Ca₃Ni₄Sn₄ in Immm, orthorhombic by r²SCAN, for the best-conducting or the mean polarisation (remark: above a zero of ε1 at 0.97 eV that is too damped to count) -> energy of the lowest plasmon for the best-conducting or the mean polarisation 13.69 eV